DFT results

rVV10 predicts that C6H6N2O4Se (space group Cc, No. 9) has an electron band mass of 4.46 m0. DFT-PBEsol predicts that CdZn2Ca3S3Se3 (space group Cm, No. 8) has an electron band mass of 0.21 m0. r2SCAN+D3(BJ) predicts that NOClF4 (space group I4cm, No. 108) (at 1 GPa) has an electron band mass of 2.16 m0. DFT-PBEsol predicts that TaK3SeTe3 (space group R3m, No. 160) (+1% strain along [0001], no Poisson relaxation) has an electron band mass of 0.94 m0. mTASK gives C8H6N2O2Se4 (space group P-1) (+1.6% biaxial strain in the (100) plane) (remark: doubtful) an electron band mass of 1.23 m0. mBJ gives fluorite calcium fluoride (under uniaxial strain of -1% in the [111] direction) an electron band mass of 3.21 m0. DFT-HSE06 predicts that BaTeCl (space group C2/m) has an electron band mass of 1.18 m0. PBEsol+D3(BJ) gives CaS2C2O6Br6 (space group R-3, No. 148) an electron band mass of 1.12 m0. rVV10 gives C40H24S2 (space group P-1, No. 2) an electron band mass of 0.89 m0. DFT-PBEsol gives an atomically thin sheet of MoWS3Se (-2% in-plane uniaxial strain perpendicular to the shortest lattice vector) (remark: doubtful) an electron band mass of 0.64 m0. DFT-PBEsol predicts that lithium silver indium chloride (LiAg2InCl6) (space group R3, No. 146) (with the lattice vectors of LiAg2BiCl6) has an electron band mass of 0.38 m0. HISS gives C30H36Br2N2O4 (space group P-1, No. 2) (at 1 GPa) an electron band mass of 2.72 m0.